Simulation summary

With LDA, we obtain for a Sb substitutional on Mg in MgLi2Cl4 [Cmmm] (1 in 4) (remark: doubtful: it includes the strain energy of another functional's geometry) an energy of substitution of 5.60 eV. Calculations on Ga2Pt2Ca(100) [I4/mmm] (4.1 Å film) with HSEsol (remark: doubtful: it includes the strain energy of another functional's geometry) yield a γ_surf of 1.20 J/m².